PBEsol predicts that La2MnCo3P4 in P-4m2 has a bulk modulus B_0 of 159 GPa. LDA gives Fe3Pt2PdNi6 in Pmm2 a net spin moment of 1.1 μB per atom. r2SCAN predicts that SrAuBi in R3m has a formation enthalpy of -0.8 eV per atom. SevenNet-l3i5 (machine-learned potential) gives Zr3IrPdIn3 in P-6 a formation enthalpy of -0.6 eV per atom.